{"formula": "pristine Cu(111)", "case": "surface Cu atom (bonded to H and 9 Cu; level with the adsorbate-free surface's top heavy atom; one of 2 alike) beside the adsorbed product of the step GeH4 → GeH3* + H*, coverage 1.14 per nm²", "xc": "r2SCAN ΔSCF on r2SCAN+rVV10 geometries", "remark": "its lab check passed, but had no case like this; the product may have lower forms", "EB(Cu 2p3/2) (EF = 0, calibrated to one experimental line) [eV]": 932.71, "ΔEB(Cu 2p3/2) relative to the substrate line [eV]": -0.09, "initial-state contribution to the Cu 2p3/2 core-level shift relative to the substrate peak [eV]": -0.13, "final-state relaxation term in BE(Cu 2p3/2) − BE(substrate Cu 2p3/2) [eV]": 0.04}